Relaxed structures from a DFT study of these cases:
- a 2-atom Mn cluster on Mo(110), with half a layer of O in threefold hollows (2×1)
- a single Mn adatom on Mo(110), with half a layer of O in threefold hollows (2×1)
- a 3-atom Mn cluster on Mo(110), with half a layer of O in threefold hollows (2×1)

They can include metastable forms and reference structures, such as a clean host or a free molecule. Learned potentials proposed many of the starting structures, and made any amorphous part.

A slab (Mn3Mo64O8, net moment 4 μB), relaxed in PBEsol with the first 32 atoms held:
75
Lattice="10.8912 0 0 -3.6304 10.2683 0 0 0 26.3" pbc="T T F"
Mo 0.908 1.284 2
Mo 3.63 1.284 2
Mo 6.353 1.284 2
Mo 9.076 1.284 2
Mo 0 3.851 2
Mo 2.723 3.851 2
Mo 5.446 3.851 2
Mo 8.168 3.851 2
Mo -0.908 6.418 2
Mo 1.815 6.418 2
Mo 4.538 6.418 2
Mo 7.261 6.418 2
Mo -1.815 8.985 2
Mo 0.908 8.985 2
Mo 3.63 8.985 2
Mo 6.353 8.985 2
Mo 0 0 4.223
Mo 2.723 0 4.223
Mo 5.446 0 4.223
Mo 8.168 0 4.223
Mo -0.908 2.567 4.223
Mo 1.815 2.567 4.223
Mo 4.538 2.567 4.223
Mo 7.261 2.567 4.223
Mo -1.815 5.134 4.223
Mo 0.908 5.134 4.223
Mo 3.63 5.134 4.223
Mo 6.353 5.134 4.223
Mo -2.723 7.701 4.223
Mo 0 7.701 4.223
Mo 2.723 7.701 4.223
Mo 5.446 7.701 4.223
Mo 0.896 1.275 6.444
Mo 3.628 1.286 6.415
Mo 9.058 1.306 6.441
Mo -0.015 3.845 6.448
Mo 2.704 3.839 6.397
Mo 8.141 3.868 6.425
Mo 1.797 6.438 6.387
Mo 4.54 6.436 6.434
Mo 7.256 6.424 6.399
Mo 0.896 9.002 6.411
Mo 3.625 9.009 6.439
Mo 6.339 8.994 6.413
Mo 6.344 1.296 6.477
Mo 5.449 3.854 6.462
Mo -0.914 6.43 6.451
Mo -1.819 8.992 6.457
Mo 3.535 5.161 8.539
Mo 5.491 7.682 8.549
Mo 5.357 0.068 8.602
Mo 10.805 0.101 8.579
Mo 1.824 2.492 8.632
Mo 9.897 2.709 8.61
Mo 0.885 5.116 8.605
Mo 8.989 5.231 8.591
Mo 0.027 7.676 8.643
Mo 2.651 7.753 8.574
Mo 8.071 7.772 8.604
Mo 7.305 2.539 8.671
Mo 4.403 2.641 8.651
Mo 6.341 5.162 8.665
Mo -0.882 10.228 8.654
Mo 4.54 10.207 8.652
O 1.32 0.863 9.783
O 6.799 0.888 9.774
O -0.488 6.05 9.771
O -1.4 8.6 9.765
O 0.592 3.492 9.938
O 4.155 8.477 9.911
O 6.049 3.47 9.959
Mn 3.894 6.739 10.641
Mn 2.168 4.274 10.739
Mn 4.654 4.379 10.672
O 3.437 5.262 11.695
